Calculated properties

Compound  Space group  Functional  Result
Au<sub>6</sub>In<sub>5</sub>  Cmmm, no. 65  r²SCAN  bare Drude plasma energy 6.27 eV; minimum unscreened plasma energy over polarizations 5.34 eV; lowest plasmon frequency 10.36 eV; Q<sub>LSP</sub> (−ε′/ε″) at 633 nm 1.6; opaque-surface solar absorptance α<sub>sol</sub> 18 %; luminous transmittance T<sub>lum</sub> for a 10 nm thin film 22 %
KTlAsSe<sub>3</sub>  Pmmn, no. 59  r²SCAN+rVV10  bare Drude plasma energy 2.55 eV; minimum unscreened plasma energy over polarizations 0.19 eV; lowest plasmon frequency 1.66 eV; interband absorption onset energy 0.51 eV; width of the transparent window on the high-energy side of the plasmon 0.06 eV; opaque-surface solar absorptance α<sub>sol</sub> 69 %